Computed values

- Ir9Sc2La [#166]: DFT-r2SCAN number of electrons in occupied 5d states per Ir atom 7.9, barycentre of the filled part of the Ir 5d band referenced to the Fermi energy -3.23 eV
- SnNiZr10Sb4 [#97]: DFT-r2SCAN number of electrons in occupied 5p states per Sn atom 3.0, barycentre of the filled part of the Sn 5p band referenced to the Fermi energy -3.01 eV, number of electrons in occupied 5s states per Sb atom 1.5, barycentre of the filled part of the Sb 5s band referenced to the Fermi energy -10.22 eV, number of electrons in occupied 5p states per Sb atom 3.6, barycentre of the filled part of the Sb 5p band referenced to the Fermi energy -3.63 eV